First-principles data

compound, space group, case, functional, work function [eV], experiment
Hf-Pt-Bi compound Hf5Pt4Bi, #59, (0 0 1) facet, r2SCAN+rVV10, 4.08, -
platinum monoboride (PtB), #194, (10-11) facet, r2SCAN+rVV10, 5.38, -
thorium (Th), #225, (2 1 0) facet, DFT (PBE), 3.08, Th (Fm-3m): work function 3.3 eV (polycrystal)
La-Ir-Pt compound La2Ir3Pt, #166, (0001) facet, r2SCAN meta-GGA, 2.98, -
AcPd2Al, Cmcm, (001) surface, r2SCAN meta-GGA, 3.70, -
lanthanum ruthenium rhodium germanide La2RuRhGe2, #115, (0 0 1) facet, r2SCAN meta-GGA, 2.10, -
LiLa2CCl2, P-3m1, (10-12) surface, r2SCAN meta-GGA, 1.84, -
Ac-Cu compound AcCu, #62, (1 0 1) facet, r2SCAN meta-GGA, 2.42, -